Calculated properties

Crystal, Symmetry, Theory, Screening parameter [Å⁻¹]
Ca3Ta6O11, #164, a fit to the RPA's screening (on r2SCAN's bands), 1.40
Ra4OF6, P42/nmc, a fit to the RPA's screening (on r2SCAN's bands), 1.31
CaGa2Te4, #66, a fit to the RPA's screening (on r2SCAN's bands), 1.16
As4Te3S3, Pmc21, a fit to the RPA's screening (on r2SCAN's bands), 1.24
Hg2SiTe4, I-4, a fit to the RPA's screening (on r2SCAN's bands), 1.16
cubic spinel Ge3N4, -, a fit to the RPA's screening (on r2SCAN's bands), 1.49
Al2Ge4O11, P-1, a fit to the RPA's screening (on r2SCAN's bands), 1.45
rocksalt GeTe, -, a fit to the RPA's screening (on r2SCAN's bands), 1.29
AgReO4, #88, a fit to the RPA's screening (on r2SCAN's bands), 1.39
CuGa2AsS2, #119, a fit to the RPA's screening (on r2SCAN's bands), 1.25
Zn2TaN3, #36, a fit to the RPA's screening (on r2SCAN's bands), 1.39
BiInSe, #62, a fit to the RPA's screening (on r2SCAN's bands), 1.16
Ca3Ta2O8, #88, a fit to the RPA's screening (on r2SCAN's bands), 1.39
Sr-åkermanite (Sr2MgSi2O7), -, a fit to the RPA's screening (on r2SCAN's bands), 1.40
Cd2GeTe4, I-4, a fit to the RPA's screening (on r2SCAN's bands), 1.15
CdZnS2, P-4m2, a fit to the RPA's screening (on r2SCAN's bands), 1.25